DFT results

We ran r²SCAN on the Ag(Zn) defect in CaMgZn2Al2 (P-3m1, no. 164) (1 of 12 replaced) and found that its substitution energy is -0.03 eV. We ran PBEsol on a (100) film of SrZn2As2 (about 8 Å thick (on the ordered crystal's own axes), with P for the outermost As) and found that its ionization energy is 3.61 eV. When Ba2PdGa2 (C2/m) is calculated with PET-MAD-S 1.6 (machine-learned potential), the volume is 29.4 Å³ per atom. We ran PBEsol on the neutral V(Se) defect (next to 4 Pb and 2 Sn) in MgPb2Sn2Se5 (Imm2, no. 44) (30 atoms per supercell) and found that its calculated widest gap near the Fermi level is 0.377 eV and its calculated gap between filled and empty levels is 0.377 eV. When a film with its surfaces parallel to the (100) planes of RhPt2Zn (~8 Å thick ({110} of the parent tetragonal lattice), outermost Pt replaced by Ni) is calculated with LDA, the density of states within about 0.2 eV of the Fermi level is 1.224 states/eV per atom. When CdHgTe2 (I-42d) is calculated with PBEsol0, the calculated widest gap near the Fermi level is 1.104 eV and the calculated gap between filled and empty levels is 1.104 eV. When Cs2Ca2H2Cl3F (Fmmm, no. 69) is calculated with HISS, the bulk modulus is 29 GPa. When the neutral H(i) defect in skutterudite LaPt4Ge12 (34 atoms per supercell) is calculated with HSE06, the density of states within about 0.4 eV of the Fermi level is 0.376 states/eV per atom. We ran HLE17 on the S(F) defect in KF (Pm-3m, no. 221) (1 of 16 replaced) and found that its calculated widest gap near the Fermi level is 6.239 eV and its calculated gap between filled and empty levels is 0.000 eV. In experiments on undoped KF (NaCl structure, Fm-3m), the band gap is 11.0 eV (approximate value). We ran PBEsol on the (0001) surface of La3Co3Sb (P63/m, no. 176) (film thickness 8.5 Å) and found that its mean distance to the nearest neighbour is 2.353 Å, its distance between the film's outermost nuclei is 6.511 Å and its shortest distance between two atoms is 2.102 Å. We ran PET-OMat-S (machine-learned potential) on the neutral In(Ir) defect in Ba3Ir4In4 (I-42m, no. 121) (33-atom supercell, referenced to the pure elements) and found that its formation energy is 0.29 eV. When Hf2NbWC4 (C2/m, no. 12) is calculated with PBEsol, the elastic Debye temperature is 606.9 K. When the neutral V(Al) defect in HfAuAl (P63/mmc, no. 194) (36-atom supercell, referenced to the pure elements) is calculated with BEEF-vdW (remark: doubtful: it includes the strain energy of another functional's geometry), the formation energy is 1.68 eV. When the (100) surface of TaGa2Al (I4/mmm, no. 139) (film thickness 11.4 Å) is calculated with PBEsol, the surface energy is 1.78 J/m². When Ca2Sc2Sb2P (I4/mmm, no. 139) is calculated with LDA, the density of states within about 0.4 eV of the Fermi level is 0.674 states/eV per atom. We ran PBEsol on the neutral Nb(Rh) defect in Nb2RhAu2 (Immm, no. 71) (35 atoms per supercell) and found that its density of states within about 0.4 eV of the Fermi level is 0.800 states/eV per atom. When the Y(La) defect in LaCo2BP (I4mm, no. 107) (1 of 5 replaced) is calculated with PBEsol+DMFT, the largest lasting moment of a d shell in the paramagnet is 0.113 μB and the largest instantaneous moment of a d shell is 1.404 μB. We ran PBEsol on Bi2LaAlO6 (R3, no. 146) and found that its formation energy is -2.19 eV per atom. We ran WC on the Mn(Co) defect (next to 4 Co and 4 Ir) in IrCo2Ga (F-43m, no. 216) (Mn doping level: 25%) and found that its density of states within about 0.4 eV of the Fermi level is 0.823 states/eV per atom, its spin polarisation near the Fermi level is -14.95 %, its net spin moment of the cell is 7.685 μB and its largest spin moment on one atom is 3.025 μB. We ran r²SCAN on the (110) surface of CrCo5Al4 (P4/mmm, no. 123) (film thickness 8.0 Å) (remark: doubtful: it includes the strain energy of another functional's geometry) and found that its surface energy is 2.52 J/m². We ran PBEsol on the Au(Cu) defect in delafossite YCuO2 (R-3m, no. 166) (1 of 7 replaced) and found that its substitution energy is 0.59 eV. We ran PBEsol on the Sb(Te) defect in MgTe2 (Pnnm, no. 58) (1 of 32 replaced) and found that its substitution energy is 1.08 eV. When the (11-20) surface of Sc4Au2CuGa (R-3m, no. 166) (film thickness 11.7 Å) is calculated with r²SCAN+SOC (remark: doubtful: it includes the strain energy of another functional's geometry), the surface energy is 1.26 J/m². We ran HSE06 on the (10-10) surface of MgScPd4Ga2 (R-3m, no. 166) (film thickness 5.1 Å) and found that its work function is 3.92 eV.